Compound  Symmetry  Functional  Result
ordered ScSe0.5S0.5  R-3m, no. 166  DFT (r2SCAN)  first-neighbor distance r(Sc–S) 2.56 Å; first-neighbor distance r(Sc–Se) 2.78 Å
EuTl2  P63/mmc, no. 194  DFT (r2SCAN)  nearest-neighbour spacing d(Tl–Tl) 3.04 Å; first-neighbor distance r(Eu–Tl) 3.35 Å
Ba2CdUO6  C2/m  DFT (r2SCAN)  first-neighbor distance r(U–O) 2.08 Å; first-neighbor distance r(Cd–O) 2.29 Å; first-neighbor distance r(Ba–O) 2.69 Å
FrHPd  Cmcm, no. 63  r²SCAN+rVV10  first-neighbor distance r(Pd–H) 1.73 Å; first-neighbor distance r(Fr–H) 3.14 Å
Gd3O24Y13  P1, no. 1  DFT (r2SCAN)  first-neighbor distance r(Y–O) 2.25 Å; first-neighbor distance r(Gd–O) 2.27 Å
CaCl6InSc  P-31c, no. 163  r²SCAN+rVV10  first-neighbor distance r(Sc–Cl) 2.50 Å; first-neighbor distance r(Ca–Cl) 2.72 Å; first-neighbor distance r(In–Cl) 3.12 Å
Nb4Ta3  I4/mmm, no. 139  DFT (r2SCAN)  nearest-neighbour spacing d(Nb–Nb) 2.85 Å; first-neighbor distance r(Ta–Nb) 2.86 Å
Ga3NiRu2  Cmmm, no. 65  DFT (r2SCAN)  first-neighbor distance r(Ru–Ga) 2.51 Å; first-neighbor distance r(Ni–Ga) 2.56 Å
BaAuInSn2  Imm2  DFT (r2SCAN)  first-neighbor distance r(Au–Sn) 2.72 Å; first-neighbor distance r(Au–In) 2.81 Å; first-neighbor distance r(Ba–Sn) 3.70 Å
O9Sb2Sr3Zn  P-3m1, no. 164  DFT (r2SCAN)  first-neighbor distance r(Sb–O) 1.93 Å; first-neighbor distance r(Zn–O) 2.06 Å; first-neighbor distance r(Sr–O) 2.77 Å
BaLaMg2  Pmm2, no. 25  DFT (r2SCAN)  first-neighbor distance r(La–Mg) 3.51 Å; first-neighbor distance r(Ba–Mg) 3.59 Å
CrFe2O12P3  R-3c, no. 167  r²SCAN+U  first-neighbor distance r(P–O) 1.51 Å; first-neighbor distance r(Fe–O) 1.90 Å; first-neighbor distance r(Cr–O) 2.04 Å
Hf2Ni2Si3  Cmcm, no. 63  DFT (r2SCAN)  first-neighbor distance r(Ni–Si) 2.23 Å; first-neighbor distance r(Hf–Si) 2.70 Å
Na6CuF12  R-3  DFT (r2SCAN)  first-neighbor distance r(Cu–F) 1.89 Å; nearest-neighbour spacing d(F–F) 1.98 Å; first-neighbor distance r(Na–F) 2.25 Å
CaY2Au4In  R-3m  DFT (r2SCAN)  first-neighbor distance r(Y–Au) 2.98 Å; first-neighbor distance r(Ca–Au) 3.01 Å; first-neighbor distance r(Au–In) 3.08 Å
Se4Sr3Y  Cmmm, no. 65  r²SCAN+rVV10  first-neighbor distance r(Y–Se) 2.94 Å; first-neighbor distance r(Sr–Se) 3.04 Å
Hf3Ir2Mn  Cmmm, no. 65  DFT (r2SCAN)  first-neighbor distance r(Hf–Mn) 2.75 Å; first-neighbor distance r(Hf–Ir) 2.79 Å
Sc11Cu4In9  Cmmm  DFT (r2SCAN)  first-neighbor distance r(Sc–Cu) 2.70 Å; first-neighbor distance r(Cu–In) 2.87 Å; first-neighbor distance r(Sc–In) 2.98 Å
Nb5Pd2Ta2  P-1, no. 2  DFT (r2SCAN)  first-neighbor distance r(Ta–Nb) 2.76 Å; first-neighbor distance r(Nb–Pd) 2.77 Å; nearest-neighbour spacing d(Nb–Nb) 2.79 Å
Ca4GeI5  C2/m  r²SCAN+rVV10  first-neighbor distance r(Ca–Ge) 2.98 Å; first-neighbor distance r(Ca–I) 3.10 Å
Br4NaNp  Imma, no. 74  r²SCAN+U  first-neighbor distance r(Np–Br) 2.86 Å; first-neighbor distance r(Na–Br) 2.93 Å
Ba3Cu2RuO9  P-3m1  DFT (r2SCAN)  first-neighbor distance r(Ru–O) 1.92 Å; first-neighbor distance r(Cu–O) 1.94 Å; first-neighbor distance r(Ba–O) 2.80 Å
Sc5ZnZr4  P4/mmm, no. 123  DFT (r2SCAN)  first-neighbor distance r(Sc–Zn) 2.90 Å; first-neighbor distance r(Sc–Zr) 3.20 Å; nearest-neighbour spacing d(Sc–Sc) 3.22 Å
Y6SiP2S3  C2/m  DFT (r2SCAN)  first-neighbor distance r(Y–P) 2.78 Å; first-neighbor distance r(Y–Si) 2.80 Å; first-neighbor distance r(Y–S) 2.84 Å